First-principles data

| Compound | System | Theory | Remark | Result |
|---|---|---|---|---|
| Ga_Hf defect near the interface between amorphous HfO2 and the amorphous InGaZn4O7 beneath it | 2.1 Å into the amorphous HfO2 from interface 2, at a site bonded to 8 O | TASK | one site in one model; shallow levels aren't counted | energetically favored charge state with the Fermi level at the top of the valence band of amorphous InGaZn4O7 2 e; q(EF = E_CBM), a-InGaZn4O7 -1 e |
| reaction Sb(NCO)3(g) + e⁻ → Sb(NCO)2(g) + NCO⁺(g) + 2e⁻ | - | PBE0-D3(BJ)//ωB97X-D3(BJ) | not checked against measurements | Eth (thermochemical, 0 K) 15.07 eV |